When the reaction Sr-O + NH3 → Sr-NH2 + H-O of one molecule with one Sr-O bond in amorphous SrTiO3 (at one 2.54 Å bond picked for a low transition state, with the attacked Sr bonded to 6 O, and the leaving O to 1 Ti and 3 Sr at angles of 98°, 109° and 133° to the bond) is calculated with r2SCAN+rVV10 (remark: not checked against measurements; a learned potential made the glass; other bonds change too; the search is unsure in glasses with a metal), the reactant complex energy with respect to the isolated molecule and the empty glass is -0.37 eV.

When the reaction Si-C + HBr → Si-Br + H-C of one molecule with one Si-C bond in hydrogen-free silicon oxycarbide glass with 9 atomic percent carbon (simulated as Si42C10O64) (one 1.97 Å bond chosen for a low-energy saddle point, first shell 2 O + 2 C around the attacked Si and 4 Si around the leaving C, whose remaining bonds make angles of 84°, 104° and 129° with that bond) is calculated with PBE0-D3(BJ) on r2SCAN+rVV10 geometries (remark: not checked against measurements; the glass is a bond-switching model), the reactant complex energy with respect to the isolated molecule and the empty glass is -0.27 eV.

When the reaction Si-O + H2S → Si-SH + H-O of one molecule with one Si-O bond in methylated silica glass (SiCOH) with equal numbers of methyl groups and Si atoms (simulation cell Si22C22O33H66) (scission of a representative 1.63 Å bond, with 3 O and 1 C around the attacked silicon and 2 Si subtending 133° at the leaving oxygen) is calculated with r2SCAN+rVV10 (remark: not checked against measurements; the glass is a bond-switching model), the reactant complex energy with respect to the isolated molecule and the empty glass is -0.03 eV.

We ran PBE0-D3(BJ) on r2SCAN+rVV10 geometries on the reaction Se-Se + H2S → Se-SH + H-Se of one molecule with one Se-Se bond in amorphous-phase GeSe2 (d(Se–Se) = 2.34 Å, site selected for a low-lying TS, attacked Se (1 Se + 1 Ge), leaving Se (1 Se + 1 Ge, at 102° to the bond)) (remark: not checked against measurements; a learned potential made the glass) and found that its reactant complex energy with respect to the isolated molecule and the empty glass is -0.35 eV.

We ran r2SCAN+rVV10 on the reaction Si-O + H2 → Si-H + H-O of one molecule with one Si-O bond in amorphous-phase ZrSiO4 (for cleavage of one typical Si–O bond of length 1.67 Å, Si center bound to 4 O, departing O bound to 1 Si and 2 Zr, angles at O of 126° and 129° to the bond) (remark: not checked against measurements; a learned potential made the glass; the search is unsure in glasses with a metal) and found that its reactant complex energy with respect to the isolated molecule and the empty glass is 0.12 eV.

When the reaction Si-O + NH3 → Si-NH2 + H-O of one molecule with one Si-O bond in amorphous-phase Y2Si2O7 (for cleavage of one typical Si–O bond of length 1.64 Å, Si center bound to 4 O, departing O bound to 2 Si and 1 Y, angles at O of 101° and 121° to the bond) is calculated with r2SCAN+rVV10 (remark: not checked against measurements; a learned potential made the glass; other bonds change too; the search is unsure in glasses with a metal; includes a lasting rearrangement of the glass), the reactant complex energy with respect to the isolated molecule and the empty glass is 2.17 eV.

We ran PBE0-D3(BJ) on r2SCAN+rVV10 geometries on the reaction Si-O + H2S → Si-SH + H-O of one molecule with one Si-O bond in OSG network (SiCOH) of composition Si32C16O48H32 whose bridging units are 25% CH2 (one site picked for a low-lying TS, d(Si–O) = 1.64 Å, ∠Si–O–Si = 135°, attacked Si bound to 3 O + 1 C, leaving O to 2 Si) (remark: not checked against measurements; the glass is a bond-switching model) and found that its reactant complex energy with respect to the isolated molecule and the empty glass is -0.19 eV.

When the reaction Si-N + CH3OH → Si-OCH3 + H-N of one molecule with one Si-N bond in non-crystalline SiBCN with 8 atom % H (represented by Si28B24N54C8H10) (at one 1.77 Å bond picked for a low transition state, with the attacked Si bonded to 3 N and 1 C, and the leaving N to 1 H, 1 B and 1 Si at angles of 108° and 146° to the bond) is calculated with r2SCAN on r2SCAN+rVV10 geometries (remark: not checked against measurements; the glass is a bond-switching model; other bonds change too; this glass's gap and easiest reactions may be those of defects), the reactant complex energy with respect to the isolated molecule and the empty glass is 0.15 eV.